{"compound": "NiTeS2", "space_group": "R-3m", "system": "neutral vacant tellurium site (Va_Te), 28-atom supercell, elemental reference states", "method": "DFT-r2SCAN", "defect formation energy [eV]": -0.7}
{"compound": "SrPt2InSb", "space_group": "P21/m", "system": "(100) surface, 9.4 Å film", "method": "DFT-PBEsol", "work function [eV]": 3.9}
{"compound": "Ta2TiCr2C5", "space_group": "R3m", "system": "vanadium-for-titanium substitution, 1-in-4 replacement", "method": "SevenNet-l3i5 (machine-learned potential)", "remark": "not the ground state", "substitution energy [eV]": 1.1}
{"compound": "CaLa4Te5", "space_group": "I4/m", "method": "DFT-r2SCAN", "lattice constant a [Å]": 10.23, "lattice constant c [Å]": 6.476}
{"compound": "AlInCu2S2Se2", "space_group": "P1", "system": "titanium-for-indium substitution (Ti_In), 1-in-4 replacement", "method": "DFT-PBEsol", "substitution energy [eV]": -0.8}
{"compound": "SnVS3Te", "space_group": "P3m1", "system": "neutral vacant sulfur site (Va_S) (site 1 of 3), 24-atom supercell", "method": "MGGAC", "remark": "doubtful: the cell, or its vacuum, may be too small for this result", "density of states within about 0.4 eV of the Fermi level [states/eV per atom]": 0.283, "spin polarisation near the Fermi level [%]": 60.41, "net spin moment of the cell [μB]": 6.429, "largest spin moment on one atom [μB]": 1.793}
{"compound": "Mn5Si3-type Nb5Si3", "system": "arsenic-for-niobium substitution (As_Nb) (8-fold site), 1-in-20 replacement", "method": "DFT-PBEsol", "density of states within about 0.4 eV of the Fermi level [states/eV per atom]": 0.706}
{"compound": "TaAs2", "space_group": "I4/mmm", "system": "(100) face, 10.2 Å thick film", "method": "MS1", "density of states within about 0.2 eV of the Fermi level [states/eV per atom]": 0.697}
{"compound": "Mo2WNb", "space_group": "Fm-3m", "system": "neutral vacant niobium site (Va_Nb), 32-atom supercell, elemental reference states", "method": "BEEF-vdW", "remark": "doubtful: it includes the strain energy of another functional's geometry", "defect formation energy [eV]": 4.1}
{"compound": "W2VGeSi5", "space_group": "Fmm2", "system": "(100) face, 9.0 Å thick film", "method": "DFT-r2SCAN", "surface energy [J/m2]": 2.3}
{"compound": "TaMo8", "space_group": "I4/mmm", "method": "SevenNet-0 (machine-learned potential)", "volume [Å³/atom]": 16}
{"compound": "La2Cu3Ga6", "space_group": "P31m", "system": "neutral Ga vacancy (3-fold site), 33-atom cell", "method": "DFT-r2SCAN", "mean outward shift of the defect site's first shell of neighbours [Å]": 0.164, "largest shift of a host atom [Å]": 0.248}